beta-PbO2 [P42/mnm], +3% shear strain between [001] and [110] / DFT (r2SCAN) / total energy per atom referenced to zero strain 1.901 meV/atom / shear stress 1.426 GPa
Ti3MoAl2 [Cmmm, orthorhombic], +3% biaxial strain in the (100) plane / EAM (force field) / total energy per atom referenced to zero strain 14.82 meV/atom / average in-plane normal stress (+ tensile, − compressive) 4.171 GPa
W3CrB4 [Imm2, orthorhombic], +0.75% uniaxial strain along [100] / MACE-MPA-0 (machine-learned potential) / total energy per atom referenced to zero strain 0.739 meV/atom / applied uniaxial stress (σ > 0 for tension) 3.147 GPa
SrAl2O4 [P21, monoclinic], -1% biaxial strain in the (010) plane / rigid-ion Morse (force field) / total energy per atom referenced to zero strain 1.091 meV/atom / average in-plane normal stress (+ tensile, − compressive) -1.310 GPa
Fe2Mn [C2/m, monoclinic], -1.5% uniaxial strain along [010] / PET-OMat-S (machine-learned potential) / total energy per atom referenced to zero strain 0.877 meV/atom / applied uniaxial stress (σ > 0 for tension) -1.365 GPa
In4Ga2P5As [P3m1, trigonal], +1.5% uniaxial strain along [1-100] / DFT (PBEsol) / total energy per atom referenced to zero strain 1.516 meV/atom / applied uniaxial stress (σ > 0 for tension) 1.381 GPa
BaAg2Pd [Cmcm, orthorhombic], +1.6% biaxial strain in the (100) plane, other dimensions held / PET-MAD-S 1.6 (machine-learned potential) / total energy per atom referenced to zero strain 3.047 meV/atom / average in-plane normal stress (+ tensile, − compressive) 1.208 GPa
PtP [R-3m, rhombohedral], -3% biaxial strain in the (0001) plane / PET-MAD-S 1.6 (machine-learned potential) / total energy per atom referenced to zero strain 16.52 meV/atom / average in-plane normal stress (+ tensile, − compressive) -4.573 GPa
ZrAl3-type Pd3In, +1.5% uniaxial strain along [001], other dimensions held / PET-OMat-S (machine-learned potential) / total energy per atom referenced to zero strain 1.889 meV/atom / applied uniaxial stress (σ > 0 for tension) 2.453 GPa
Ni3Si [Pm-3m, cubic], +2% biaxial strain in the (110) plane / GFN1-xTB (tight binding) / total energy per atom referenced to zero strain 3.394 meV/atom / average in-plane normal stress (+ tensile, − compressive) 1.417 GPa
LaNi [Cmcm], +2% biaxial strain in the (001) plane / CHGNet 0.3.0 (machine-learned potential) / total energy per atom referenced to zero strain 1.736 meV/atom / average in-plane normal stress (+ tensile, − compressive) 0.625 GPa
TiPdNiAl [P-6m2, hexagonal], -1% biaxial strain in the (10-10) plane / DFT (r2SCAN) / total energy per atom referenced to zero strain 2.715 meV/atom / average in-plane normal stress (+ tensile, − compressive) -2.886 GPa
Na4MgSi2Se6 [C2, monoclinic], -3% uniaxial strain along [100], other dimensions held / DFT (PBEsol) / total energy per atom referenced to zero strain 5.003 meV/atom / applied uniaxial stress (σ > 0 for tension) -2.085 GPa
Ba2Si3O8 [P21], -1.5% biaxial strain in the (001) plane / r²SCAN+D3(BJ)-ATM / total energy per atom referenced to zero strain 2.412 meV/atom / average in-plane normal stress (+ tensile, − compressive) -1.682 GPa
LaYO3 [Imma, orthorhombic], -2% biaxial strain in the (100) plane / DFT (r2SCAN) / total energy per atom referenced to zero strain 11.50 meV/atom / average in-plane normal stress (+ tensile, − compressive) -5.892 GPa
BaSrAl4S8 [C222], -1% biaxial strain in the (100) plane / PET-MAD-S 1.6 (machine-learned potential) / total energy per atom referenced to zero strain 1.231 meV/atom / average in-plane normal stress (+ tensile, − compressive) -0.803 GPa